Calculated properties

According to HSE, Y₂Li₃AsP₂ (R-3m) has a calculated electronic band gap of 0.28 eV.